Computed values

r2SCAN+rVV10 predicts that monoclinic ZrO₂ (P21/c) alloyed with Sc and Ta at 12.5% and 12.5% of the metal sites, respectively (zero stress, one Zr₂₄Sc₄Ta₄O₆₄ special quasirandom structure (SQS)) has an effective coordination number of Sc of 6.4, a mean bond length of scandium atoms of 2.143 Å, an effective coordination number of Zr of 6.7, a mean bond length of zirconium atoms of 2.137 Å, an effective coordination number of Ta of 6.6 and a mean bond length of tantalum atoms of 2.042 Å.
DD-PBE0 gives O interstitial defect in amorphous InGaZnO₄, cooling rate = 270 K/ps (at a site where it rests at charge 0 as a peroxide ion, with O bonded to Ga at 2.10 Å, In at 2.19 Å, Ga at 2.28 Å, and O bonded to In at 2.22 Å, In at 2.24 Å) (remark: a learned potential made the glass; not checked against measurements, and a related check on crystals missed; a single hole may be bound too weakly; one site in one model; includes a lasting rearrangement of the glass) a defect correlation energy U_eff of -0.45 eV.
LDA on r2SCAN+rVV10 geometries predicts that an MFM capacitor at 0 V (ferroelectric: tetragonal P4mm PbTiO₃ (001), both electrodes: Pt (001)) (17 cation planes thick, ending in PbO, fcc Pt strained to fit the film, abrupt single-domain model, with Sr in place of all the outermost cations at its top interface, at the top electrode) (remark: the same calculation in r2SCAN+rVV10 missed its lab check; carriers spilled into the film in r2SCAN+rVV10, so barriers and fields reflect a pinned band edge, not the interface; includes any change in the interface's bonding) has a ferroelectric modulation of the electron barrier height (polarisation away from minus towards the electrode) of 1.59 eV.
transition-state theory on optB88-vdW//r2SCAN+rVV10 (no better than guessing on published processes) predicts that the initial uptake of HfCl4 after the inhibitor ethanol (100 Pa; a full layer wherever it stays) on bare Cu(111) versus amorphous TiO2 with 4.1 OH per nm² (precursor at 10 Pa) (remark: r2SCAN+rVV10 missed its lab check on sticking probabilities; first steps on ideal surfaces, not a film's selectivity; one patch of a glass that a learned potential made; the limits are for a further step that takes 1 s or no time; this approach missed its lab check on selectivity; uptake on TiO2 may be too low) has a lower limit of log10 r_uptake(Cu(111)) − log10 r_uptake(TiO₂) at 150 °C of -8.1 and an upper bound on log10 of the uptake-rate ratio, Cu(111) to TiO₂, at 150 °C of 0.0.